Sr2PdPtP2 (Imm2, no. 44) by PBEsol, fully quasi-harmonic => mean linear thermal expansion at 300 K in the full quasi-harmonic approximation by PBEsol 12.4 10⁻⁶/K
RbK2AsO4 (I-42m, no. 121) by r2SCAN meta-GGA => energy of formation -1.84 eV per atom
Mo2AlSi3 (P4mm, no. 99) by r2SCAN meta-GGA => phonon-limited resistivity at 300 K along the best direction in r2SCAN 26.66 μΩ cm, ratio of the highest to the lowest resistivity by direction in r2SCAN 3.19, phonon-limited resistivity at 77 K by Ziman's formula in r2SCAN 3.05 μΩ cm, rise of the phonon-limited resistivity with temperature at 300 K in r2SCAN 0.407 % per K, Drude lifetime of the electrons at 300 K in r2SCAN 14.2 fs, plasma energy in r2SCAN 3.16 eV
Rb3Au4 (Ia-3d, no. 230) by r2SCAN meta-GGA => density 7.53 g/cm³, energy above competing phases 83 meV/atom, cohesive energy 2.53 eV/atom, states at Fermi level 0.27 per eV per atom
Zn(SeCN)2 (Fdd2, no. 43) by r2SCAN meta-GGA => electronic permittivity 2.57, lowest optical vibration at Γ 2 cm⁻¹, highest vibration at Γ, with the longitudinal shift 2202 cm⁻¹
RbNaTeCl6 (P312, no. 149) by r2SCAN+rVV10 => highest vibration at Γ, without the longitudinal shift 282 cm⁻¹, strongest Raman line between 120 and 400 cm⁻¹ 282 cm⁻¹, scattering efficiency of the strongest Raman line between 120 and 400 cm⁻¹ 284.4 10⁻⁹ per cm and steradian, scattering efficiency of all the Raman lines between 120 and 400 cm⁻¹, longitudinal ones aside 718.2 10⁻⁹ per cm and steradian, share of the strongest Raman line between 120 and 400 cm⁻¹ in the spectrum's area 29 %
HgSbAsS4 (P1, no. 1) by r2SCAN, of the electrons alone => birefringence 0.241, refractive index 2.810
LaTe2O5Cl (P-1, no. 2) by r2SCAN+rVV10 => net moment 0.00 μB per atom